InGaZnO4 in a low-density amorphous state at 5.53 g/cm³, O atom (bonded to 1 In, 1 Ga and 1 Zn at 1.89 to 2.04 Å), defect-free, melt-quenched sample 7
functional: r2SCAN with semicore states
remark: such values missed their lab check; a learned potential made the glass
electric quadrupole coupling constant C_Q of the O-17 nucleus: 4.28 MHz